DFT results

Calculations on Ru on Ga's site in wurtzite GaN [P63mc] (charge 0, spin 1/2, about Cs symmetry, nucleus: Ga with 4 N at 1.94 to 1.95 Å, 3.17 Å from the atom with the most spin, mean of 2 alike) with PBEsol on HSE06 geometries (remark: the isotropic part lacks core polarization) yield an isotropic ⁶⁹Ga hyperfine coupling a of -9.52 MHz and an axial ⁶⁹Ga hyperfine coupling b (A∥ = a + 2b) of 1.27 MHz.
Calculations on an oxygen self-interstitial adjacent to zirconium replacing gallium in β-gallium oxide (charge 0, spin 1/2, on the Ga site with 6 O at a mean 2.00 Å, about C1 symmetry, nucleus: Ga with 4 O at 1.83 to 1.89 Å, 2.38 Å from the atom with the most spin) with PBEsol on HSE06 geometries (remark: this charge is never the stable one; the isotropic part lacks core polarization) yield an isotropic ⁶⁹Ga hyperfine coupling a of -31.7 MHz and an axial ⁶⁹Ga hyperfine coupling b (A∥ = a + 2b) of -0.56 MHz.